r²SCAN run on BaO₃ (space group Aea2), at a pressure of 5 GPa finished: volume = 15.5 Å3/atom